Calculated properties

According to HSE06 on r²SCAN geometries, an O atom (neighbours Ga at 1.87 Å (which has 4 O), Ga at 1.90 Å (4 O), Ga at 2.03 Å (3 O); 2.57 Å from the defect) at an O vacancy holding one H (charge -1; as H on metal; the missing O was bonded to 1 In and 2 Ga; nearest metals In at 1.9 Å, Ga at 2.0 Å, Ga at 2.8 Å, Ga at 3.5 Å and Ga at 3.6 Å) in amorphous ternary oxide containing indium and gallium in a mole ratio of 1 to 5 (remark: such values missed their lab check; a learned potential made the glass; it may ionize in a larger cell; metals trap two of the electrons, and in HSE06 such forms are almost never as stable as charge +1) has an oxygen-17 quadrupolar coupling C_Q of 5.01 MHz and a quadrupole asymmetry parameter η of 0.44. According to binary-encounter-Bethe (BEB) theory on G0W0 levels//ωB97X-D3(BJ), gaseous CH2F2 (name: difluoromethane) (remark: not checked against measurements) has a total EI cross section (200 eV) of 4.32 Å², a total EI cross section (500 eV) of 2.82 Å² and a total EI cross section (1000 eV) of 1.79 Å². At the transition-state theory on r²SCAN+rVV10 level, the reaction SiH2Cl2(g) → SiHCl2* + H* (dissociative adsorption) at the two atoms of one dimer (bare Si and bare Si) on clean Si(001)-2×1 with a single As atom immediately beneath the site (in-plane supercell area 2.36 nm²) (remark: this method missed its lab check on barriers) shows a log k (base 10, s⁻¹) referenced to the adsorbed state, T = 400 °C of 9.3 and a log k (base 10, s⁻¹) referenced to the adsorbed state, T = 600 °C of 9.9. According to rev-vdW-DF2, RhF$_{6}$ on Rh(111) with 9.9 preadsorbed H atoms per nm² (slab cell with a surface area of 1.01 nm²) (remark: this method missed its lab check on clean surfaces) has an adsorption energy (negative values indicate binding) of -3.93 eV and a weakening of adsorption relative to the clean surface (positive if weaker) of 0.15 eV.